Within optB88-vdW//r2SCAN+rVV10, the reaction MoO2Br2 → MoO2Br2* (between the inhibitors) at a full inhibitor layer of butanethiol (bound by BuSH → C4H9S* + ½ H2; 6.1 per nm²), less one molecule per cell, on clean W(110) (supercell area of 1.48 nm²) (remark: not checked against measurements; the adsorbed precursor is ionized, so this holds only at about one per cell; the inhibitors move aside, over an unknown barrier; the reference layer relaxed to a lower form; the top may be a constrained point on the way into the layer) is found to have an activation barrier relative to the adsorbed state of 0.68 eV.